First-principles data

compound  space group  theory  remark  enthalpy of formation [eV per atom]  measured
aluminum indium phosphide (AlInP$_2$)  No. 123  PBEsol  -  -0.12  -
hafnium niobium nitride (Hf$_3$NbN$_4$)  No. 65  PBEsol  doubtful  -1.71  -
2H-tungsten disulfide  -  AM05  doubtful: it includes the strain energy of another functional's geometry  -0.97  formation enthalpy = -62 kcal/mol (298 K)
Eu$_3$Ni$_4$Ga$_4$ intermetallic  No. 217  PBE+U  -  -0.44  -
aluminum scandium nitride (AlScN$_2$)  No. 123  RPBE  -  -1.21  -
scandium copper indium oxide (ScCu$_4$In$_3$O$_8$)  No. 12  MACE-MPA-0 (machine-learned potential)  -  -1.57  -
EuMg$_2$Bi$_2$ intermetallic  No. 164  PBEsol  -  -0.59  -
calcium selenate  No. 180  PBEsol  -  -1.71  CaSeO4 (phase not stated): formation enthalpy = -265.25 kcal/mol (298 K)
Al$_2$Ga$_4$P$_5$Sb  No. 6  PBEsol  -  -0.35  -
Sb$_2$GaP$_2$As  No. 44  PBE  -  0.18  -
TiHfSrBaO$_6$  No. 47  MACE-MPA-0 (machine-learned potential)  -  -3.38  -
ZnCdSSe  No. 25  WC  doubtful: it includes the strain energy of another functional's geometry  -0.64  -